Calculated properties

With PBEsol, we obtain for MnNi₅ (101̄0) [P6̄2m, #189] (11.1 Å thick) a magnetic moment of 1.06 μB per atom.

Calculations on MgYCo₂Cu₂ [Imm2, #44] with LAK yield a magnetic moment of 0.35 μB per atom.

Calculations on a (010) thin film of Cs₄RuO₄ (thickness t ≈ 13 Å (ordered-cell indices)) with PBEsol yield a magnetic moment of 0.22 μB per atom.

Calculations on IrCoCuAl (110) [F4̄3m, #216] (4.1 Å thick) with optPBE-vdW yield a magnetic moment of 0.45 μB per atom.

Calculations on a (110) thin film of Y₈RuCu₂ (about 10 Å thick, orientation given in the ordered crystal's axes, with lanthanum in place of the outermost yttrium) with HSE06 yield a magnetic moment of 0.15 μB per atom.

With rMS-RPBEl, we obtain for Ca₂RuIrO₆ [C2/m, #12] a magnetic moment of 0.21 μB per atom.

Calculations on HfZrCoSi2 [I-4m2] with PBEsol yield a magnetic moment of 0.20 μB per atom.

With r2SCAN, we obtain for a (112̄0) thin film of CuFeSb (around 8 angstroms thick, outermost copper swapped out for gold) a magnetic moment of 0.94 μB per atom.

Calculations on Cr2Ga2SeS5 [Cm] with HSE06 yield a magnetic moment of 0.60 μB per atom.

Calculations on Zn₂AlIn₂MnS₈ [C2/m, #12] with r2SCAN yield a magnetic moment of 0.29 μB per atom.

With HISS, we obtain for TiVO₄ (100) [I4₁md, #109] (9.7 Å thick) a magnetic moment of 0.17 μB per atom.

Calculations on Sr₃MnN₃ (0001) [P6₃/m, #176] (7.8 Å thick) with r2SCAN yield a magnetic moment of 0.29 μB per atom.